First-principles data

bismuth trichloride (space group P6_3/m)
functional: optB86b-vdW
crystal density: 5.22 g cm⁻³
measured: BiCl3 (Pna21): density = 4.75 g/cm³ (given as specific gravity)